Simulation summary

gaseous Cu(acac)(C2Me2), name: (acetylacetonato)(2-butyne)copper / ωB97X-D3(BJ) / centre-to-ligand Cu–O distance 1.949 Å / centre-to-ligand Cu–C distance 1.973 Å / C2Me2-Cu-O angle 131 degrees / O–Cu–O interatomic angle 98 deg